{"formula": "Rb2YIO6", "sg": "R-3m", "xc": "r²SCAN", "average net Bader charge per Rb atom [e]": 0.87, "average net Bader charge per Y atom [e]": 2.24, "average net Bader charge per I atom [e]": 3.64, "average net Bader charge per O atom [e]": -1.27}
{"formula": "Mg2In3Sn2", "sg": "P-1", "xc": "r²SCAN", "average net Bader charge per Mg atom [e]": 1.42, "average net Bader charge per In atom [e]": -0.39, "average net Bader charge per Sn atom [e]": -0.83}
{"formula": "Na-ordered gamma-Co2NaO4", "xc": "r2SCAN+U", "average net Bader charge per Na atom [e]": 0.90, "average net Bader charge per Co atom [e]": 1.58, "average net Bader charge per O atom [e]": -1.02}
{"formula": "Fe3Rh2Pt", "sg": "P4/mmm", "xc": "r²SCAN", "average net Bader charge per Fe atom [e]": 0.72, "average net Bader charge per Rh atom [e]": -0.67, "average net Bader charge per Pt atom [e]": -0.82}
{"formula": "rhombohedral Zr4NdPr3O14", "sg": "R-3m", "xc": "r²SCAN", "average net Bader charge per Pr atom [e]": 2.25, "average net Bader charge per Nd atom [e]": 2.24, "average net Bader charge per Zr atom [e]": 2.69, "average net Bader charge per O atom [e]": -1.41}
{"formula": "Ba2Sc2Bi2As", "sg": "I4/mmm", "xc": "r2SCAN+rVV10", "average net Bader charge per Ba atom [e]": 1.21, "average net Bader charge per Sc atom [e]": 1.54, "average net Bader charge per Bi atom [e]": -1.77, "average net Bader charge per As atom [e]": -1.94}
{"formula": "trigonal Pt2LaBaSb2", "sg": "P-3m1", "xc": "r2SCAN+rVV10", "average net Bader charge per Ba atom [e]": 1.33, "average net Bader charge per La atom [e]": 1.71, "average net Bader charge per Pt atom [e]": -1.19, "average net Bader charge per Sb atom [e]": -0.33}
{"formula": "monoclinic ScBiGeO5", "sg": "C2/c", "xc": "r²SCAN", "average net Bader charge per Bi atom [e]": 2.01, "average net Bader charge per Sc atom [e]": 2.14, "average net Bader charge per Ge atom [e]": 2.44, "average net Bader charge per O atom [e]": -1.32}
{"formula": "triclinic C16H14Cl2Mo2N6O5", "sg": "P-1", "xc": "r2SCAN+rVV10", "average net Bader charge per Mo atom [e]": 2.69, "average net Bader charge per C atom [e]": 0.24, "average net Bader charge per O atom [e]": -0.91, "average net Bader charge per N atom [e]": -0.99, "average net Bader charge per H atom [e]": 0.18, "average net Bader charge per Cl atom [e]": -0.61}
{"formula": "PdSnS3", "sg": "C2/m", "xc": "r2SCAN+rVV10", "average net Bader charge per Pd atom [e]": 0.37, "average net Bader charge per Sn atom [e]": 1.54, "average net Bader charge per S atom [e]": -0.64}
{"formula": "cubic SnZnRuCo", "sg": "F-43m", "xc": "r²SCAN", "average net Bader charge per Co atom [e]": -0.07, "average net Bader charge per Ru atom [e]": -0.77, "average net Bader charge per Zn atom [e]": 0.36, "average net Bader charge per Sn atom [e]": 0.48}
{"formula": "rhombohedral V4InSe8", "sg": "R-3m", "xc": "r²SCAN", "average net Bader charge per In atom [e]": 1.22, "average net Bader charge per V atom [e]": 1.40, "average net Bader charge per Se atom [e]": -0.85}
{"formula": "PdIn2", "sg": "Fddd", "xc": "r²SCAN", "average net Bader charge per Pd atom [e]": -0.73, "average net Bader charge per In atom [e]": 0.36}
{"formula": "tetragonal TiSb2", "sg": "I4/mcm", "xc": "r²SCAN", "average net Bader charge per Ti atom [e]": 1.13, "average net Bader charge per Sb atom [e]": -0.56}
{"formula": "monoclinic Ga3ZnCa6", "sg": "P21/m", "xc": "r²SCAN", "average net Bader charge per Ca atom [e]": 1.23, "average net Bader charge per Zn atom [e]": -2.00, "average net Bader charge per Ga atom [e]": -1.79}
{"formula": "rhombohedral GaRu2CoSc4", "sg": "R-3m", "xc": "r²SCAN", "average net Bader charge per Sc atom [e]": 1.48, "average net Bader charge per Co atom [e]": -1.10, "average net Bader charge per Ru atom [e]": -1.87, "average net Bader charge per Ga atom [e]": -1.07}
{"formula": "Au2Be", "sg": "I4/mmm", "xc": "r²SCAN", "average net Bader charge per Au atom [e]": -0.79, "average net Bader charge per Be atom [e]": 1.59}
{"formula": "orthorhombic MnTlP3O9", "sg": "Pnma", "xc": "r2SCAN+U", "average net Bader charge per Tl atom [e]": 0.87, "average net Bader charge per Mn atom [e]": 1.66, "average net Bader charge per P atom [e]": 3.86, "average net Bader charge per O atom [e]": -1.57}
{"formula": "monoclinic CuAcLaSe4", "sg": "P21/m", "xc": "r2SCAN+rVV10", "average net Bader charge per La atom [e]": 1.83, "average net Bader charge per Cu atom [e]": 0.34, "average net Bader charge per Ac atom [e]": 2.01, "average net Bader charge per Se atom [e]": -1.05}
{"formula": "orthorhombic Ni7Sr3N4", "sg": "Immm", "xc": "r²SCAN", "average net Bader charge per Sr atom [e]": 1.42, "average net Bader charge per Ni atom [e]": 0.20, "average net Bader charge per N atom [e]": -1.42}
{"formula": "triclinic U3Cs2Po2O14", "sg": "P-1", "xc": "r²SCAN", "average net Bader charge per Cs atom [e]": 0.90, "average net Bader charge per U atom [e]": 3.04, "average net Bader charge per Po atom [e]": 2.35, "average net Bader charge per O atom [e]": -1.11}
{"formula": "orthorhombic In5Y4S13", "sg": "Pbam", "xc": "r²SCAN", "average net Bader charge per Y atom [e]": 2.04, "average net Bader charge per In atom [e]": 1.37, "average net Bader charge per S atom [e]": -1.15}
{"formula": "orthorhombic Sn2PdBa", "sg": "Cmcm", "xc": "r²SCAN", "average net Bader charge per Ba atom [e]": 1.26, "average net Bader charge per Pd atom [e]": -0.89, "average net Bader charge per Sn atom [e]": -0.19}
{"formula": "tetragonal PaBiO4", "sg": "I41/amd", "xc": "r²SCAN", "average net Bader charge per Bi atom [e]": 2.07, "average net Bader charge per Pa atom [e]": 2.97, "average net Bader charge per O atom [e]": -1.26}